DFT results

- MoTiNb2N4 [P-3m1, trigonal], 1 + 1 superlattice: PW91 density of states within about 0.4 eV of the Fermi level 0.487 states/eV per atom
- WMoN2 [P3m1, trigonal], 2 + 2 superlattice: PBE density of states within about 0.4 eV of the Fermi level 0.369 states/eV per atom